Simulation summary

r2SCAN run on amorphous InGaZnO4 of low density (4.75 g/cm³), O atom (bonded to 2 In and 1 Ga; 3.90 Å from the defect) at interstitial H (charge +1; as a hydroxyl; nearest metals Ga at 2.4 Å, In at 2.7 Å, Ga at 3.3 Å, Zn at 3.5 Å and Ga at 3.7 Å) (remark: such values missed their lab check; a learned potential made the glass) finished: quadrupole coupling C_Q of ¹⁷O = 5.74 MHz, field-gradient asymmetry η = 0.19
r2SCAN+rVV10 run on GeH4 adsorbed on hydroxylated α-cristobalite SiO2(101) with 4.9 single Si–OH groups per nm², 0.61 intact molecules per nm² finished: deformation energy of the surface = 0.01 eV, deformation energy of the adsorbate = 0.00 eV, interaction energy of the deformed adsorbate and surface = -0.23 eV, nonlocal dispersion term of the adsorption energy = -0.13 eV, zero-point energy change on adsorption = 0.03 eV, highest harmonic wavenumber of the adsorbate = 2190 cm-1
one-shot HSE06 on r2SCAN+rVV10 orbitals and geometries run on free-standing (011) slab of monoclinic (P21/c) HfO2 with 8 cation layers, pristine surface (remark: this method missed its lab check; the k-mesh can miss a band edge) finished: ionisation energy (from the bulk band edge, mean of both faces) = 7.10 eV
optB88-vdW//rev-vdW-DF2 run on reaction Ru(EtCp)(dmpd)* → Ru(EtCp)* + dmpd* on Ru(0001) precovered with 5.0 H per nm², 1.59 nm² cell, dmpd: 2,4-dimethylpentadienyl (remark: the same calculation in rev-vdW-DF2 missed its lab check on clean surfaces' barriers; the search may have missed a lower arrangement of the layer; any barrier to entering the layer is left out; DFT didn't follow the whole path) finished: energy of the transition state relative to the gas-phase reactant = -0.74 eV